{"compound": "monoclinic Cs₂SrSn₄", "space_group": "P2₁/m, #11", "system": "temperature: 300, doping: 20", "method": "scattering in proportion to the density of states in r2SCAN with spin-orbit coupling", "Seebeck coefficient at room temperature and an electron concentration of 10²⁰ cm⁻³ with a scattering rate proportional to the density of states [μV K⁻¹]": -129, "Seebeck coefficient α at room temperature for 10²⁰ cm⁻³ hole doping with relaxation time τ ∝ 1/DOS [μV K⁻¹]": 129}
{"compound": "hessite (Ag₂Te)", "system": "temperature: 300, doping: 20", "method": "scattering in proportion to the density of states in r2SCAN with spin-orbit coupling", "Seebeck coefficient at room temperature and an electron concentration of 10²⁰ cm⁻³ with a scattering rate proportional to the density of states [μV K⁻¹]": -36, "Seebeck coefficient α at room temperature for 10²⁰ cm⁻³ hole doping with relaxation time τ ∝ 1/DOS [μV K⁻¹]": 20}
{"compound": "half-Heusler TiPdSn", "system": "temperature: 300, doping: 20", "method": "scattering in proportion to the density of states in r2SCAN with spin-orbit coupling", "Seebeck coefficient at room temperature and an electron concentration of 10²⁰ cm⁻³ with a scattering rate proportional to the density of states [μV K⁻¹]": -164, "Seebeck coefficient α at room temperature for 10²⁰ cm⁻³ hole doping with relaxation time τ ∝ 1/DOS [μV K⁻¹]": 195}
{"compound": "trigonal SrCaZn₄N₄", "space_group": "P3̄m1, #164", "system": "temperature: 300, doping: 20", "method": "scattering in proportion to the density of states in r2SCAN with spin-orbit coupling", "Seebeck coefficient at room temperature and an electron concentration of 10²⁰ cm⁻³ with a scattering rate proportional to the density of states [μV K⁻¹]": -6, "Seebeck coefficient α at room temperature for 10²⁰ cm⁻³ hole doping with relaxation time τ ∝ 1/DOS [μV K⁻¹]": 108}